DFT results

gas-phase reaction cyclo[C(CH2CH3)CH2CH2CHCHCH] → cyclo[C(CH2)CH2CH2CHCHCH] + CH3 | ωB97M-V//PBE0-D3(BJ) | heat of reaction, ΔH, at 298 K 288.4 kJ mol⁻¹
decomposition of chemisorbed or physisorbed PF3 to surface-bound PF2 and F on Ni/Si-terminated NiSi(111) | RPBE//rev-vdW-DF2 | forward activation barrier from the adsorbed reactant 0.76 eV | transition-state energy referenced to the vapor-phase reactant 0.46 eV
tetragonal (P42/nmc) phase of HfO2 doped with Ca on 6.25% of cation sites, with 3.12% of the O sites vacant for charge compensation, clamped to the polar phase's (111) plane at +2% biaxial strain, in its own lowest orientation, one quasi-random Hf30Ca2O62 cell | r2SCAN+rVV10 (remark: this method missed its lab check; the tetragonal cell is distorted, and is tetragonal only on average; functionals disagree widely) | average clamped static dielectric constant 39.8 | static ε^S33 in the film frame, fourfold axis at ~55° to the film normal 22.7 | smallest principal component of the clamped static dielectric tensor 21.0 | second-largest principal static permittivity at constant strain 24.5 | largest eigenvalue of the static dielectric tensor at fixed strain 73.8
4H-SiC (space group P63mc), Al on Si's site next to a vacancy of C, 4H polytype, charge 0, spin 1/2, on the hexagonal site of C and the quasi-cubic site of Si, about Cs symmetry, nucleus: Al with 3 C at 1.96 to 1.97 Å, part of the defect, 3.11 Å from the atom with the most spin | HSE06 hybrid DFT (remark: the isotropic part lacks core polarization) | ²⁷Al isotropic hyperfine coupling constant -14.7 MHz | ²⁷Al anisotropic hyperfine constant b (A∥ = a + 2b) -1.26 MHz
tBuCOOH adsorbed on TiN(111), with a full layer of O in the places of the next N, coverage 1.08 per nm², reacted: split into C5H9O2 (on Ti) and H (on O), 1 O-H bond opened | vdW-DF2 (remark: not checked against measurements; an idealized termination; other products may be lower) | adsorption energy of the reacted state relative to the gas-phase molecule (negative if exothermic) -1.80 eV
polar Pca2₁ ZrO2 containing Y on 6.25% of cation sites together with compensating O-site vacancies on 1.56% of O sites, (111) film at +2% biaxial strain, one quasi-random Zr30Y2O63 cell, single domain, axis 1 the long one and 3 along the polarization as counted from fluorite | DFT (PBEsol) (remark: not checked against measurements) | elastic stiffness C11 280 GPa | elastic stiffness C22 348 GPa | elastic stiffness C33 349 GPa | elastic stiffness C23 111 GPa | elastic stiffness C13 82 GPa | elastic stiffness C12 104 GPa
zincblende BP (space group F-43m, cubic), interstitial Li atom (Li_i), charge +1, no free-carrier scattering | PBEsol (partly with r2SCAN force constants) + T-matrix and Boltzmann transport (remark: the same calculation in r2SCAN missed its lab check on dopants that give free carriers) | critical defect concentration for a 10% drop in κL at 300 K 2.9e+19 per cm³ | critical defect concentration for a 50% drop in κL at 300 K 5.3e+20 per cm³
Mn replacing Ti at the coherent interface between C54-TiSi2(001) and O-terminated α-quartz SiO2(0001), one solute atom per 0.59 nm², matched at 1:1 surface cells, rotated by 0.1°, SiO2 strained by -2.9% and -3.4%, with a the shortest axis and c the longest | r2SCAN meta-GGA (remark: this method missed its lab check; an idealized interface, with no sites tried inside the SiO2; the fracture surfaces are metastable; the host has moments that may be an artifact; the conductor would break within itself first; the bare oxygen-rich face may have a lower form) | Rice-Wang change in work of separation per solute atom, solute on the TiSi2 fracture surface (negative if embrittling) -1.12 eV | solute-induced change in the work of separation per unit area, with the solute left on the TiSi2 fracture surface -0.30 J/m^2
PF3 adsorbate on RuAl(100), Al-terminated | rev-vdW-DF2 (remark: this method missed its lab check; an adsorbate has partly split; some starts fell apart, so it may be short-lived) | adsorbate binding energy (negative = attractive) -1.81 eV | E_f [HF(g)/PH3(g)/H2(g) reference] -3.21 eV
Ca–O bond in gas-phase CaO | PBE0-D3(BJ)//ωB97X-D3(BJ) (remark: not checked against measurements) | BDE(0 K) 4.07 eV
O vacancy holding one H in amorphous In-Ga oxide (In:Ga = 1:2), charge +1, with H bonded to Ga at 1.59 Å, and 2.56 Å from the nearest O | r2SCAN meta-GGA (remark: a learned potential made the glass; this method's wavenumbers just missed their lab check) | maximum harmonic vibrational wavenumber of H 1729 cm-1 | Bader charge of the hydrogen atom -0.45 e
amorphous InGaZnO4 with a low mass density of 5.53 g cm⁻³, O atom (bonded to 2 In and 1 Ga; 3.82 Å from the defect) at an O vacancy holding two H (charge +2; as one H on metal and a hydroxyl; the missing O was bonded to 3 In and 1 Ga; nearest metals Ga at 1.9 Å, In at 2.3 Å, In at 2.4 Å, In at 2.6 Å and In at 3.5 Å) | HSE06 on r2SCAN geometries (remark: such values missed their lab check; a learned potential made the glass; includes a lasting rearrangement of the glass) | C_Q (e²qQ/h) of ¹⁷O 6.32 MHz
an O vacancy holding one H in amorphous In-Zn oxide (In:Zn = 1:5), charge 0, with H bonded to Zn at 1.57 Å, Zn at 1.74 Å, and 2.41 Å from the nearest O | r2SCAN meta-GGA (remark: a learned potential made the glass) | Bader charge of the hydrogen atom -0.40 e
alpha-quartz SiO2 (space group P3221), Be on Si's site, charge -1, spin 1/2, about C1 symmetry, nucleus: Si with 4 O at 1.61 to 1.63 Å, 3.51 Å from the atom with the most spin | PBEsol on HSE06 geometries | Voronoi atomic spin population ρ 0.006 electrons
bare hexagonal La2O3(0001), reaction HfCl4 → HfCl3* + Cl* (dissociative adsorption), 1.20 nm² cell | transition-state theory on r2SCAN+rVV10 (remark: this method missed its lab check on barriers; a lower path may exist; the saddle may be that of another motion) | log10 of the rate constant in s⁻¹ from the adsorbed state at 100 °C 2.8 | log10 of the rate constant in s⁻¹ from the adsorbed state at 200 °C 4.8 | log10 of the rate constant in s⁻¹ from the adsorbed state at 300 °C 6.1 | log10 of the rate constant in s⁻¹ from the adsorbed state at 400 °C 7.1
gas-phase negative-ion formation process InS + e⁻ → S + In⁻ | ωB97M-V//ωB97X-D3(BJ) (remark: not checked against measurements; an atom's spin-orbit lowering may be too small) | thermochemical threshold at 0 K 2.77 eV